{"compound": "PdCrSe4", "space_group": "P2/m", "system": "spin-unpolarized", "method": "r²SCAN+rVV10", "remark": "doubtful: it includes the strain energy of another functional's geometry", "energy relative to the ferromagnetic start [meV per Cr atom]": 1454}
{"compound": "C4H6N2Se4", "space_group": "P-1", "system": "pressure: 1 GPa", "method": "rVV10", "theoretical smallest direct gap [eV]": 0.700}
{"compound": "NaIn4I5", "space_group": "R-3m", "system": "(0001)-plane biaxial strain: +3.6%, cell clamped out of plane", "method": "HLE17", "theoretical band gap [eV]": 2.83}
{"compound": "AgCdHgBSe4", "space_group": "I-4", "system": "+2% axial strain in the [100] direction", "method": "HSE06 hybrid DFT", "theoretical band gap [eV]": 0.87}
{"compound": "CuHg2AlSe4", "space_group": "I-42m", "method": "B3PW91", "theoretical band gap [eV]": 1.11}
{"compound": "BeZn5S5Se", "space_group": "P3m1", "method": "DFT (PBEsol)", "elastic constant C13 [GPa]": 45.57, "elastic constant C33 [GPa]": 160.3, "elastic constant C44 [GPa]": 29.36, "Poisson's ratio (Hill average)": 0.306, "longitudinal speed of sound in a polycrystal [km/s]": 5.441, "transverse speed of sound in a polycrystal [km/s]": 2.877}
{"compound": "VWS3Se", "space_group": "P3m1", "system": "pressure: 6 GPa", "method": "rVV10", "net moment [μB per atom]": 0.13}
{"compound": "H5NCl2", "space_group": "Imm2", "system": "under +5.4% shear between [010] and [001]", "method": "r²SCAN+rVV10", "theoretical band gap [eV]": 5.93}
{"compound": "B20 CrGe", "space_group": "P213", "system": "+1.5% uniaxial strain along [111]", "method": "rev-vdW-DF2", "density of states within about 0.2 eV of the Fermi level [states/eV per atom]": 1.003, "spin polarisation near the Fermi level [%]": 27.94, "largest spin moment on one atom [μB]": 0.826}
{"compound": "MgZrCd", "space_group": "P4/nmm", "method": "r2SCAN meta-GGA", "theoretical band gap [eV]": 0.00}
{"compound": "Cu4Cd3GeBi4", "space_group": "P-43m", "method": "r2SCAN meta-GGA", "density [g/cm³]": 9.291, "mean distance to the nearest neighbour [Å]": 2.761, "lattice constant a [Å]": 6.448, "mean distance from the Ge site to its 4 nearest neighbours [Å]": 2.697}
{"compound": "LiCd2GaTe4", "space_group": "I-42m", "method": "PET-OMAD-S (machine-learned potential)", "volume [Å³ per atom]": 31.8}
{"compound": "oxygen difluoride", "space_group": "Pnma", "method": "r2SCAN meta-GGA", "theoretical smallest direct gap [eV]": 3.331}
{"compound": "VTl2F4", "space_group": "I4/mmm", "system": "under biaxial strain of -1% in the (110) plane", "method": "PBEsol+DMFT", "theoretical band gap [eV]": 2.78}
{"compound": "LaY3Co2In2", "space_group": "Cm", "system": "-1% biaxial strain in the (001) plane", "method": "r2SCAN meta-GGA", "volume [Å³ per atom]": 24.3}
{"compound": "In4NPAs2", "space_group": "P-4m2", "method": "MACE-MPA-0 (machine-learned potential)", "remark": "without LO-TO splitting", "top optical phonon [cm⁻¹]": 387}
{"compound": "Co2PtPdSi2", "space_group": "P-4m2", "method": "DFT (PBEsol)", "remark": "without LO-TO splitting", "top optical phonon [cm⁻¹]": 412}
{"compound": "Co6PdFe", "space_group": "Pmm2", "method": "DFT (PBEsol)", "volume [Å³ per atom]": 11.1}
{"compound": "barium aluminum niobate", "space_group": "Fm-3m", "system": "under biaxial strain of -1% in the (111) plane", "method": "DFT-LDA", "theoretical smallest direct gap [eV]": 3.107}
{"compound": "In5PSb4", "space_group": "Cmmm", "method": "r2SCAN meta-GGA", "longest distance from Sb to its first shell of neighbours [Å]": 3.737}
{"compound": "VZr2NbO8", "space_group": "Cmm2", "method": "r2SCAN meta-GGA", "net moment [μB per atom]": 0.17}
{"compound": "Sc4NO3", "space_group": "Pm-3m", "method": "vdW-DF-C09", "Poisson's ratio (Hill average)": 0.225, "longitudinal speed of sound in a polycrystal [km/s]": 9.080, "transverse speed of sound in a polycrystal [km/s]": 5.412, "elastic Debye temperature [K]": 804.7}
{"compound": "In5AsSb4", "space_group": "R3m", "method": "DFT (PBEsol)", "volume [Å³ per atom]": 33.2}
{"compound": "Sr8Ir4CoCu3", "space_group": "R3m", "method": "r2SCAN meta-GGA", "theoretical band gap [eV]": 0.00}